Si(001)-(2×1) slab with the remaining surface sites passivated by hydrogen, band of the antisymmetric Ge-H stretch of GeH3 bonded to Ge (2 modes per cell) at the reacting site after the step Ge2H6(g) → Ge2H5* + H* (at the two atoms of one dimer (bare Si and bare Ge)), slab model with a cell area of 2.4 nm² / PBEsol (remark: the product may have lower forms) / average bond length for the stretching mode 1.536 Å
amorphous SiO2 surface with 4.1 OH groups per nm², band of the symmetric Si-O stretch of O bonded to two Si (mixed with the rock of CH3 bonded to Si; motion of the slab's own bonds; 2 modes per cell) at the reacting site after the step O-H* + O-SiMe2(NMe2)* → (O)2SiMe2* + HNMe2 (earlier: SiMe2(NMe2)2 binds at O-H and loses NMe2 as HNMe2), slab model with a cell area of 1.5 nm² / rev-vdW-DF2 (remark: one small patch, and a learned potential made the glass; the product may have lower forms) / average bond length for the stretching mode 1.669 Å
β-Si3N4(0001) with 6.0 NH2 and 6.0 NH per nm², band of the N-H stretch of weakly hydrogen-bonded NH bonded to two Si (one mode per cell) at the reacting site before the step N-H* + Ru(EtCp)(dmpd) → N-Ru(EtCp)* + Hdmpd (dmpd = 2,4-dimethylpentadienyl), 1.5 nm² cell / PBEsol / average bond length for the stretching mode 1.040 Å
bare Mo(110), band of the antisymmetric C-H stretch of CH3 bonded to C (6 modes per cell) at the reacting site after the step SiH3(NiPr2) → SiH3* + NiPr2*, 1.1 nm² cell / r2SCAN+rVV10 (remark: the product may have lower forms) / average bond length for the stretching mode 1.092 Å / k∥ (Cartesian, interatomic, along the bond) 29.9 eV/Å²
amorphous InGaZnO4 surface with 6.9 OH groups per nm², band of the Sn-O stretch of OH bonded to Sn (one mode per cell) at the reacting site after the step O-SnMe3* + H2O → O-SnMe2(OH)* + CH4 (earlier: SnMe4 binds at O-H and loses Me as CH4), slab model with a cell area of 1.2 nm² / r2SCAN+rVV10 (remark: one small patch, and a learned potential made the glass; the product may have lower forms) / average bond length for the stretching mode 1.988 Å / k∥ (Cartesian, interatomic, along the bond) 16.1 eV/Å²
hydroxylated α-Al2O3(0001) surface with 15.3 bridging OH groups per nm², band of the O-H stretch of weakly hydrogen-bonded OH bonded to two Al (the lower in wavenumber of 2 such; one mode per cell) at the reacting site before the step O-SiMe3* + Al2Me6 → O-Al2Me5* + SiMe4 (earlier: SiMe3(NMe2) binds at O-H and loses NMe2 as HNMe2), slab model with a cell area of 1.4 nm² / r2SCAN+rVV10 / average bond length for the stretching mode 0.957 Å / k∥ (Cartesian, interatomic, along the bond) 50.4 eV/Å² / HB length (H...C) 2.28 Å
Ru(0001), with a quarter layer of O in hcp hollows (2×2), band of the Mo-O stretch of O bonded to Mo and Ru (one mode per cell) at the reacting site after the step MoO2Cl2 → MoO2Cl* + Cl*, 1.0 nm² cell / r2SCAN+rVV10 (remark: the product may have lower forms) / average bond length for the stretching mode 1.770 Å / k∥ (Cartesian, interatomic, along the bond) 30.7 eV/Å²
hydroxylated (-111) surface of monoclinic HfO2 with 2.3 terminal OH/nm² and 2.3 bridging OH/nm², band of the antisymmetric Si-Cl stretch of Cl bonded to Hf and Si (mixed with the antisymmetric Hf-O stretch of O bonded to three Hf and Si; one mode per cell) at the reacting site after the step O-H* + Si2Cl6 → O-Si(SiCl3)Cl2* + HCl (SiCl3 = trichlorosilyl), slab model with a cell area of 1.3 nm² / rev-vdW-DF2 (remark: the product may have lower forms) / average bond length for the stretching mode 2.239 Å